## bare Cu(111), C atom (bonded to 2 H, C and Ru) of intact adsorbed RuCpEt(CO)2, coverage 1.14 per nm²
PBEsol ΔSCF on r2SCAN+rVV10 geometries results
remark: not checked against measurements
core-level C 1s binding-energy shift (relative to C bonded to 2 H, C and Ru in gaseous RuCpEt(CO)2, after adding the adsorbate-free surface's work function): -0.48 eV

## TiO2(101) (anatase, clean surface), C atom (bonded to 3 H and C; one of 3 alike) of intact adsorbed GaEt3, coverage 0.86 × 10¹⁴ cm⁻²
r2SCAN ΔSCF on r2SCAN+rVV10 geometries results
remark: not checked against measurements
core-level C 1s binding-energy shift (relative to C bonded to 3 H and C in gaseous GaEt3): -0.80 eV
initial-state part of the C 1s shift (relative to C bonded to 3 H and C in gaseous GaEt3): 0.58 eV
final-state (screening) part of the C 1s shift (relative to C bonded to 3 H and C in gaseous GaEt3): -1.38 eV

## (2×2)-O/Ru(0001) (0.25 ML, hcp hollow), C atom (bonded to 3 H and C; C-C 1.51 Å) of intact adsorbed Hf(NEtMe)4, coverage 0.57 × 10¹⁴ cm⁻²
r2SCAN ΔSCF on r2SCAN+rVV10 geometries results
remark: not checked against measurements
core-level C 1s binding-energy shift (relative to C bonded to 3 H and C in gaseous Hf(NEtMe)4, after adding the adsorbate-free surface's work function): -0.32 eV
initial-state part of the C 1s shift (relative to C bonded to 3 H and C in gaseous Hf(NEtMe)4, after adding the adsorbate-free surface's work function): 2.19 eV
final-state (screening) part of the C 1s shift (relative to C bonded to 3 H and C in gaseous Hf(NEtMe)4, after adding the adsorbate-free surface's work function): -2.51 eV

## clean AlN(10-10) surface, C atom (in C4F3; bonded to F and C, and to N of the surface) of reacted hexafluorobutadiene (split into 3 × F (on Al) and C4F3 (on Al and N)), coverage 1.08 × 10¹⁴ cm⁻²
PBEsol ΔSCF on r2SCAN+rVV10 geometries results
remark: not checked against measurements; other products may be lower; less sure, as electrons probably drifted into a level that the hole pulls down
core-level C 1s binding-energy shift (relative to C bonded to 2 F and C in gaseous C4F6): -2.78 eV

## monoclinic hafnium(IV) oxide, C_O–Nb_Hf, charge +3, on the O site with 3 Hf at 2.04 to 2.14 Å, atom: C with 2 O at 1.50 Å, 1 Nb at 2.02 Å and 2 Hf at 2.38 to 2.79 Å, part of the defect
HSE06 ΔSCF on r2SCAN geometries results
remark: such values missed their lab check
core-level C 1s binding-energy shift (relative to interstitial C at charge +4): -5.60 eV

## α-cristobalite SiO2(101) slab terminated by 2.4 Me3SiO and 2.4 OH groups per nm² of surface, C atom (in a molecule with no bond to the surface; bonded to 3 H and N; one of 8 alike) of intact adsorbed Zr(NMe2)4, coverage 0.61 × 10¹⁴ cm⁻²
r2SCAN ΔSCF on r2SCAN+rVV10 geometries results
remark: not checked against measurements; one of several forms of this termination
core-level C 1s binding-energy shift (relative to C bonded to 3 H and N in gaseous Zr(NMe2)4, a mean over 8 such atoms): -0.80 eV
initial-state part of the C 1s shift (relative to C bonded to 3 H and N in gaseous Zr(NMe2)4, a mean over 8 such atoms): -0.24 eV
final-state (screening) part of the C 1s shift (relative to C bonded to 3 H and N in gaseous Zr(NMe2)4, a mean over 8 such atoms): -0.56 eV

## amorphous Al2O3 bearing 7.2 OH groups per square nanometer, C atom (in a molecule with no bond to the surface; bonded to 3 C and Ru; one of 2 alike) of intact adsorbed tricarbonyl(2,3-dimethylbutadiene)ruthenium, coverage 0.90 × 10¹⁴ cm⁻²
HSE06 ΔSCF on r2SCAN+rVV10 geometries results
remark: not checked against measurements; one small patch, and a learned potential made the glass; the surface is metastable, as it has a lower form
core-level C 1s binding-energy shift (relative to C bonded to 3 C and Ru in gaseous Ru(dmbd)(CO)3): -0.45 eV

## SiO2 layer on the 4H-SiC(11-20) surface, C atom (bonded to 3 Si at 1.77 to 1.78 Å; 2.1 Å from the defect's centre; 5.1 Å into the 4H-SiC from the interface) at a Si vacancy (charge -3; spin moment 1 μB; 6.8 Å into the 4H-SiC from the interface) in a stack
HSE06 ΔSCF results
remark: atoms' shifts narrowly missed their lab check; one small model of the interface; the mean of any spin-split line
core-level C 1s binding-energy shift (relative to the same atom without the defect): -3.13 eV